Formula	Space group	Theory	Result
Sc₂CuSi	P2₁/m, #11	r²SCAN+rVV10	mean energy of a set of vacancies 1.67 eV
Lu₂OF₄	P4₂/m, #84	r²SCAN	energy of formation -4.2 eV per atom